- ZrMo2SiC4 (P3m1): r2SCAN meta-GGA a-axis length 3.428 Å, unit-cell parameter c 10.14 Å
- (001)-oriented PdPS surface (#198), slab thickness = 5.8 Å: HSE06 hybrid DFT (remark: doubtful: it includes the strain energy of another functional's geometry) E_surf 0.33 J m-2
- In4GaAs5 (I-4), neutral In vacancy, 40-atom cell, from the pure elements: HSE06 hybrid DFT (remark: doubtful: it includes the strain energy of another functional's geometry) formation enthalpy 4.26 eV
- (0001)-oriented ordered W0.6Mo0.4 surface (#166), slab thickness = 4.5 Å: MS-PBEl WF 3.87 eV